According to r2SCAN+rVV10, the (110) surface of NaBa2RuO6 [Fm-3m] (11.6 Å film) has a density of electronic states g(E) within roughly 0.2 eV on either side of the Fermi level of 0.391 states/eV per atom, a spin polarization near the Fermi level of 99.36 % and a maximum atom-resolved spin moment of 0.696 μ_B.
At the r2SCAN meta-GGA level, the (100) surface of V5Ru2Fe [I4/mmm] (6.2 Å film) shows a density of electronic states g(E) within roughly 0.2 eV on either side of the Fermi level of 1.034 states/eV per atom.
At the GGA-PBEsol level, V2PtSi2 [No. 127] shows a density of electronic states g(E) within roughly 0.2 eV on either side of the Fermi level of 0.805 states/eV per atom, a G_VRH of 106.5 GPa, a VRH Young's modulus of 272.8 GPa, an elastic constant C11 of 362.0 GPa, an elastic constant C12 of 173.0 GPa and an elastic constant C13 of 153.8 GPa.
At the MS-PBEl level, the (110) Rh5Al surface [No. 123] (7.7 Å thick) shows a density of electronic states g(E) within roughly 0.2 eV on either side of the Fermi level of 1.477 states/eV per atom.